First-principles data

clean, unfunctionalized surface of amorphous HfO2, reaction [C4H9S]* + MoO2Cl2 → Cl* + [C4H9S]MoO2Cl at a full inhibitor layer of butanethiol (bound by BuSH → C4H9S* + H*; 0.8 per nm²), surface cell area 1.19 nm², p = 10 Pa by transition-state theory on optB88-vdW//r2SCAN+rVV10 (remark: not checked against measurements; an unconfirmed saddle; in the adsorbed product the ligand only bridges to the surface; one patch of a glass that a learned potential made; with estimated vibrations) → log10 of the backward rate constant (s⁻¹) at 400 °C 7.8
non-crystalline Ta2O5 with 4.7 surface OH groups per square nanometer, reaction O-H* + Hf(NMe2)4 → O-Hf(NMe2)3* + HNMe2 (Hf(NMe2)4 = tetrakis(dimethylamido)hafnium) at a full inhibitor layer of trimethoxy(propyl)silane (bound by Si(nPr)(OMe)3 + H* → SiC5H13O2* + CH4O; 1.6 per nm²), less one molecule per cell,, surface cell area 1.27 nm², p = 10 Pa by transition-state theory on rev-vdW-DF2//r2SCAN+rVV10 (remark: not checked against measurements; a higher saddle may lie on the way; an unconfirmed saddle; one patch of a glass that a learned potential made; the slab has a lower form; with estimated vibrations) → log10 of the backward rate constant (s⁻¹) at 250 °C 0.0, log10 of the reactive sticking coefficient at 250 °C -2.5
bare Ru(0001) slab, reaction Ru(chd)(CO)3 → Ru(chd)(CO)2* + CO* (Ru(chd)(CO)3 = tricarbonyl(1,3-cyclohexadiene)ruthenium) at a full inhibitor layer of trimethoxy(propyl)silane (bound by Si(nPr)(OMe)3 → SiC6H15O3* + ½ H2; 1.9 per nm²), less one molecule per cell,, surface cell area 1.57 nm², p = 10 Pa by transition-state theory on r2SCAN+rVV10 (remark: not checked against measurements; an unconfirmed saddle; with estimated vibrations) → log10 of the backward rate constant (s⁻¹) at 250 °C 8.5, log10 of the reactive sticking coefficient at 250 °C 0.0
bare Pt(111) slab, reaction MoCl5 → MoCl4* + Cl* at a full inhibitor layer of acetylacetone (enol) (bound by Hacac → C5H7O2* + ½ H2; 2.4 per nm²), less one molecule per cell,, surface cell area 1.67 nm², p = 10 Pa by transition-state theory on optB88-vdW//r2SCAN+rVV10 (remark: not checked against measurements; with estimated vibrations) → log10 of the backward rate constant (s⁻¹) at 400 °C 10.7
bare W(110) slab, reaction HfCp(NMe2)3 → C11H22HfN3* + H* (by C-H scission; HfCp(NMe2)3 = (cyclopentadienyl)tris(dimethylamido)hafnium) at a full inhibitor layer of isopropanol (bound by iPrOH → C3H7O* + ½ H2; 4.0 per nm²), less one molecule per cell,, surface cell area 1.48 nm², p = 10 Pa by transition-state theory on rev-vdW-DF2//r2SCAN+rVV10 (remark: not checked against measurements; a structure isn't fully relaxed; an unconfirmed saddle; with estimated vibrations) → log10 of the backward rate constant (s⁻¹) at 250 °C 7.7
bare Mo(110) slab, reaction MoO2Cl2 → MoO2Cl2* (between the inhibitors) at a full inhibitor layer of ethanethiol (bound by EtSH → C2H5S* + ½ H2; 5.9 per nm²), surface cell area 1.54 nm², p = 10 Pa by transition-state theory on optB88-vdW//r2SCAN+rVV10 (remark: not checked against measurements; from a constrained structure, not a true saddle; the inhibitors move aside, over an unknown barrier; the top may be a constrained point on the way into the layer; with estimated vibrations) → log10 of the backward rate constant (s⁻¹) at 400 °C -6.3, log10 of the reactive sticking coefficient at 400 °C -4.0
non-crystalline SiO2 with 4.1 surface OH groups per square nanometer, reaction [C4H9O3P]H* + Hf(OtBu)4 → [C4H9O3P]Hf(OtBu)3* + tBuOH (Hf(OtBu)4 = tetrakis(tert-butoxo)hafnium) at a full inhibitor layer of butylphosphonic acid (bound by BuPO3H2 + OH* → PC4H10O3* + H2O; 3.4 per nm²), surface cell area 1.45 nm², p = 10 Pa by transition-state theory on optB88-vdW//r2SCAN+rVV10 (remark: not checked against measurements; a chelated product may be lower; from a constrained structure, not a true saddle; one patch of a glass that a learned potential made; the slab has a lower form; the top may be a constrained point on the way into the layer; with estimated vibrations) → log10 of the backward rate constant (s⁻¹) at 250 °C 12.1
non-crystalline Al2O3 with 7.2 surface OH groups per square nanometer, reaction O-H* + Mo(PhEt)2 → O-Mo(PhEt)(PhEt·H)* (Mo(PhEt)2 = bis(ethylbenzene)molybdenum) at a full inhibitor layer of (dimethylamino)trimethylsilane (bound by SiMe3(NMe2) + H* → SiC3H9* + C2H7N; 2.7 per nm²), less one molecule per cell,, surface cell area 1.11 nm², p = 10 Pa by transition-state theory on optB88-vdW//r2SCAN+rVV10 (remark: not checked against measurements; one patch of a glass that a learned potential made; the slab has a lower form; with estimated vibrations) → log10 of the backward rate constant (s⁻¹) at 250 °C 9.5